Calculated properties

When GaPtMo (space group Cmmm) is calculated with HSE06 hybrid DFT (remark: doubtful: it relaxed to a cell whose proportions differ from the given one's by over 8%), the D(E) averaged from about 0.2 eV below to about 0.2 eV above E_F is 0.256 states/eV per atom.